Calculated properties

WC run on InAlSrS₄ (space group Ama2) (remark: doubtful) finished: hole effective mass (harmonic mean over directions) = 0.950 mₑ
LDA run on PbSi₅C₆ (space group Cm) finished: average electron effective mass = 0.29 mₑ
HSE03 run on Ge₃Si (space group P4̄m2), (100) facet, 9.9-Å-thick slab passivated with hydrogen finished: calculated E_g^dir = 1.500 eV
MACE-MPA-0 (machine-learned potential) run on PdPtSi₂ (space group Pmc2₁) (remark: without LO-TO splitting) finished: maximum zone-center phonon frequency (no LO-TO splitting) = 348 cm-1
RPBE run on ScInGe2O7 (space group C2) (remark: doubtful: it includes the strain energy of another functional's geometry) finished: E_form = -1.89 eV/atom
r²SCAN0 run on Sc4AlInN6 (space group C2/m) finished: calculated largest eigenvalue gap in the neighborhood of the Fermi level = 3.090 eV, calculated gap between the highest occupied and lowest unoccupied levels = 3.090 eV
PBE run on HfZrO4 (space group P-4m2) finished: unit-cell parameter a = 3.606 angstrom, c-axis length = 5.255 angstrom, crystallographic density D_x = 8.112 g/cm3, average nearest-neighbor distance ⟨d_NN⟩ = 2.072 angstrom, mean bond length at the Zr site for 4-fold coordination = 2.077 angstrom
r2SCAN run on MoW₂Si₆ (space group C222), neutral interstitial H (Hᵢ), cell size N_atoms = 36 finished: largest displacement magnitude among host-lattice atoms = 0.151 angstrom